Computed values

Compound  Symmetry  Functional  Remark  E_form [eV/atom]  expt.
monoclinic Mg6SeSTe4  C2/m  r2SCAN  -  -1.13  -
CaFe3ZnAl  P2/m  r2SCAN+rVV10  -  -0.02  -
orthorhombic MoWSi  Pmmn  HSE06  doubtful: it includes the strain energy of another functional's geometry  -0.22  -
tetragonal magnesium selenate  I-4  HSE06  doubtful: it includes the strain energy of another functional's geometry  -1.47  MgSeO4 (phase not stated): formation enthalpy -968.51 kJ/mol, or -1.673 eV/atom (298 K)
monoclinic HfK2F4BrCl  Cm  vdW-DF3-opt1  -  -3.07  -
trigonal Ca2SrSb2  P-3m1  r2SCAN+SOC  -  -1.26  -
cubic Cu4LiRh  F-43m  r2SCAN  -  0.03  -
trigonal Zn5CaTe6  P3m1  MACE-MPA-0 (machine-learned potential)  -  -0.62  -